Calculated properties

| Formula | Symmetry | Theory | Result |
|---|---|---|---|
| hexagonal Nb$_3$WS$_6$ (niobium tungsten sulfide) | P6$_3$22 | HSE06 | max abs(m) in W atomic spheres 0.54 Bohr magnetons |
| MgZnTi2O6 | R3 | r2SCAN | average Bader volume of Mg 4.7 Å^3; average Bader volume of Zn 8.9 Å^3; average Bader volume of Ti 6.9 Å^3; average Bader volume of O 12.5 Å^3 |
| monoclinic KNa$_2$In$_3$I$_6$ (potassium sodium indium iodide) | C2/m | r2SCAN+rVV10 | potassium 3p occupation number per atom 6.0; centre of gravity of the occupied K 3p states with respect to the top of the valence band -13.64 eV; indium 5s occupation number per atom 2.0; centre of gravity of the occupied In 5s states with respect to the top of the valence band -2.91 eV; indium 5p occupation number per atom 1.0; iodine 5p occupation number per atom 5.5 |
| rhombohedral Rb$_3$Y$_3$PuO$_8$ (rubidium yttrium plutonium oxide) | R$\bar{3}$m | r2SCAN+U | rubidium 4p occupation number per atom 5.9; centre of gravity of the occupied Rb 4p states with respect to the top of the valence band -11.09 eV; yttrium 4d occupation number per atom 1.2; centre of gravity of the occupied Y 4d states with respect to the top of the valence band -2.89 eV; plutonium 6d occupation number per atom 1.5; centre of gravity of the occupied Pu 6d states with respect to the top of the valence band -3.34 eV |
| tetragonal intermetallic BaSr$_2$RhIn | P4/mmm | r2SCAN | C$_{11}$ 64.1 GPa; C$_{12}$ 9.1 GPa; C$_{13}$ 12.2 GPa; C$_{33}$ 80.3 GPa; C$_{44}$ 10.6 GPa; C$_{66}$ 11.2 GPa |
| tetragonal intermetallic Ti$_2$Co$_2$Ga | P4/mbm | r2SCAN | gallium 4p occupation number per atom 2.6; mean energy of the filled gallium 4p states measured from the Fermi level -3.20 eV |
| Pd12CuZn3 | P4/mmm | r2SCAN | PDOS(E$_F$) of palladium 4d orbitals per eV per atom of Pd 1.13; PDOS(E$_F$) of copper 3d orbitals per eV per atom of Cu 0.15; PDOS(E$_F$) of zinc 3d orbitals per eV per atom of Zn 0.013 |
| tetragonal intermetallic MnNi$_4$Pt$_4$ | I4/mmm | r2SCAN | volume dependence of the magnetic moment, ∂ln m/∂ln V 0.81; bulk modulus of elasticity 215 GPa |